Calculated properties

Q: What does HSE06 on r2SCAN geometries give for shear displacement of 1/6[11-2] across the (111) slip plane in Si [Fd-3m, No. 227] (in the glide set, with 10×10²⁰ free electrons per cm³) (remark: not checked against measurements)?
A: The γus (normal relaxation only) is 2006 mJ/m² and the generalized stacking fault energy (GSFE) at the end of the slip path, relaxed only normal to the fault plane is 63.1 mJ/m².

Task: estimate the RPBE on r2SCAN geometries result for slip along [010] on the (001) plane of NiSi [Pnma, No. 62] (between atomic planes 0.93 Å apart, axes b < a < c) (remark: not checked against measurements).
Answer: γus (normal and lateral relaxation) 1274 mJ/m²

Q: What does RPBE on r2SCAN geometries give for shear displacement of 1/2[1-10] across the (111) slip plane in AuCu₃ [Pm-3m, No. 221] (between atomic planes 2.16 Å apart) (remark: not checked against measurements)?
A: The γus (normal relaxation only) is 428 mJ/m² and the generalized stacking fault energy (GSFE) at the end of the slip path, relaxed only normal to the fault plane is 101 mJ/m².

Q: What does PBEsol on r2SCAN geometries give for slip by 1/2[1-10] on (111) in CoSi2 [Fm-3m] (between atomic planes 1.57 Å apart, under 2% tensile biaxial strain in the plane) (remark: not checked against measurements)?
A: The γus (normal relaxation only) is 1618 mJ/m².

Task: estimate the PBEsol on r2SCAN geometries result for shear displacement of 1/3[-12-10] across the (10-11) slip plane in Sc [P6₃/mmc, No. 194] (remark: not checked against measurements).
Answer: γus (normal and lateral relaxation) 530 mJ/m²

Q: What does r2SCAN meta-GGA give for slip by [0001] on (01-10) in MoC [P-6m2] (remark: not checked against measurements)?
A: The γus (normal relaxation only) is 2397 mJ/m², the fractional slip displacement at the energy maximum, relaxed only along the plane normal is 0.5 and the maximum restoring stress, relaxation along the plane normal only is 31.43 GPa.

Q: What does r2SCAN meta-GGA give for shear displacement of 1/3[-12-10] across the (10-10) slip plane in GaAs [P6₃mc, No. 186] (between atomic planes 2.31 Å apart) (remark: not checked against measurements)?
A: The γus (normal and lateral relaxation) is 1057 mJ/m² and the fraction of the full slip at which the generalized stacking fault energy peaks, also relaxed laterally is 0.5.

Task: estimate the LDA on r2SCAN geometries result for slip along [001] on the (110) plane of AlIr [Pm-3m, No. 221] (remark: not checked against measurements; the true top may lie between two points).
Answer: γus (normal and lateral relaxation) 774 mJ/m²

Task: estimate the LDA on r2SCAN geometries result for slip along [0001] on the (11-20) plane of HfB₂ [P6/mmm, No. 191] (between atomic planes 1.57 Å apart) (remark: not checked against measurements).
Answer: γus (normal and lateral relaxation) 3840 mJ/m²

Task: estimate the RPBE on r2SCAN geometries result for slip by 1/6[-1-12] on (111) in NbC [Fm-3m] (remark: not checked against measurements).
Answer: γus (normal relaxation only) 1505 mJ/m² and generalized stacking fault energy (GSFE) at the end of the slip path, relaxed only normal to the fault plane 708 mJ/m²

Q: What does LDA on r2SCAN geometries give for slip by 1/2[1-10] on (110) in Ru [Fm-3m] (remark: not checked against measurements)?
A: The γus (normal relaxation only) is 1582 mJ/m².

Q: What does LDA on r2SCAN geometries give for slip by 1/3[1-100] on (0001) in GaN [P63mc] (in the glide set, with 2×10²⁰ free holes per cm³) (remark: not checked against measurements)?
A: The γus (normal relaxation only) is 1905 mJ/m² and the generalized stacking fault energy (GSFE) at the end of the slip path, relaxed only normal to the fault plane is 39.8 mJ/m².